r2SCAN+rVV10 run on hydroxylated monoclinic HfO2 (001) with a bridging OH density of 7.6 nm⁻², reaction O-H* + (O)2GaMe* → (O)3Ga* + CH4 (later ligand exchange; following O-H* + GaMe3 → O-GaMe2* + CH4 and then O-H* + O-GaMe2* → (O)2GaMe* + CH4; the grafted Ga is bonded to three O of the surface), periodic cell with a 1.06 nm² cross section (remark: charges from the smooth valence density) finished: Bader partial charge q of the O reaction center in the transition state = -1.26 e, Bader partial charge q of the H reaction center in the transition state = 0.39 e, Bader partial charge q of the Ga reaction center in the transition state = 1.86 e, Bader partial charge q of the C reaction center in the transition state = -0.41 e
r2SCAN+rVV10 run on (101) face of α-cristobalite (SiO2) bearing 4.9 single silanols (≡Si–OH) per square nanometre, reaction O-H* + O-Sn(NMe2)3* → (O)2Sn(NMe2)2* + HNMe2 (later ligand exchange; following O-H* + Sn(NMe2)4 → O-Sn(NMe2)3* + HNMe2; the grafted Sn is bonded to one O of the surface), periodic cell with a 1.63 nm² cross section (remark: the saddle covers only a later part of the step; charges from the smooth valence density) finished: Bader partial charge q of the O reaction center in the transition state = -1.55 e, Bader partial charge q of the H reaction center in the transition state = 0.56 e, Bader partial charge q of the Sn reaction center in the transition state = 2.22 e, Bader partial charge q of the N reaction center in the transition state = -1.26 e
r2SCAN+rVV10 run on hydroxylated anatase-phase TiO2 (001), terminal OH site density 4.7 per nm², reaction O-H* + O-TiF3* → (O)2TiF2* + HF (later ligand exchange; following O-H* + TiF4 → O-TiF3* + HF; the grafted Ti is bonded to one O and one OH of the surface), 1.28 nm² slab cell finished: Bader charge of reacting O (TS) = -1.19 e, Bader charge of reacting H (TS) = 0.68 e, Bader charge of reacting Ti (TS) = 2.40 e, Bader charge of reacting F (TS) = -0.72 e